AgCoO2Rb in Cccm
functional: PBE+U
largest single-site spin moment (m_max): 2.590 μB

As6CuEu3Pd8 in C2/m
functional: PBE+U
largest single-site spin moment (m_max): 6.710 μB